Simulation summary

hexagonal ordered MoSe1.5Te0.5 [P-6m2] (P3m1 order with 15% unlike pairs) was studied in PBE+D3(BJ) (remark: doubtful: the gap is so narrow that the bands may be inverted), where its mean electron effective mass equals 0.65 electron masses.

Zr2SSe3 [P3m1] was studied in r²SCAN+rVV10, where its mean electron effective mass equals 0.47 electron masses.

Within DFT (PBE), tetragonal lead zirconium oxide Pb3Zr2O7 [I4/mmm] (at 12 GPa) is found to have a mean electron effective mass of 0.38 electron masses.

monoclinic ordered AlP0.5As0.25Sb0.25 [Cm] was studied in DFT (PBEsol) (remark: doubtful), where its mean electron effective mass equals 0.32 electron masses.

monoclinic ordered Hf0.5Ti0.5O2 [C2/m] (-1.6% biaxial strain in the (001) plane) was studied in rev-vdW-DF2, where its mean electron effective mass equals 0.85 electron masses.

Within DFT (PBE), tetragonal potassium niobium oxide K3NbO8 [I-42m] (on the lattice of Rb3NbO8) is found to have a mean electron effective mass of 2.47 electron masses.

Within GLLB-SC, monoclinic ordered YTa0.5Nb0.5O4 [P2] (at 8 GPa) (remark: doubtful: the k-points may have missed a band edge, or a crossing of bands) is found to have a mean electron effective mass of 4.59 electron masses.

Within DFT (PBE), hexagonal KSrCO3F [P-6m2] (+0.75% uniaxial strain along [0001]) is found to have a mean electron effective mass of 0.62 electron masses.